MACE-MPA-0 (machine-learned potential) run on ordered Ge0.5625Si0.4375 [P3m1], +0.5% isotropic strain within the (10-10) plane finished: energy relative to the unstrained cell = 0.556 meV/atom, mean in-plane stress, positive in tension = 0.808 GPa
HSE06@PBE run on ordered In0.375Ga0.625Se, freestanding sheet, -1% equibiaxial in-plane strain finished: calculated band gap = 2.89 eV
PBE+D3 run on LiSiNO [Pca21] finished: calculated smallest direct gap = 5.441 eV
PBEsol run on Zr3S2Se4, sheet, on the lattice of Sn3S2Se4 finished: calculated band gap = 0.73 eV